Computed values

Crystal; Symmetry; System; Method; Lowest optical phonon at the zone centre (negative if imaginary) [cm⁻¹]
ScInZr2C4 (scandium indium zirconium carbide); #65; -; HSE; 122.2
RhSn2 intermetallic; #225; +2% biaxial strain in the (001) plane; N12; 133.6